{"formula": "pre-reaction complex of the gas-phase oxidative addition RhCl3 + H2S → RhH(SH)Cl3", "case": "calculated as a singlet", "xc": "ωB97X-D3(BJ)", "q_Hirshfeld (first reactant fragment) [e]": -0.40}
{"formula": "the product complex of the gas-phase protolysis MnCp2 + PH3 → Mn(PH2)Cp + CpH", "case": "sextet", "xc": "ωB97X-D3(BJ)", "q_Hirshfeld (first reactant fragment) [e]": 0.22, "net spin population on the first reactant fragment": 4.92}
{"formula": "intermediate formed when GeH4 oxidatively adds to RhCl3 in the gas phase to afford RhH(GeH3)Cl3", "case": "singlet state, old and new bonds both present", "xc": "ωB97X-D3(BJ)", "q_Hirshfeld (first reactant fragment) [e]": -0.12}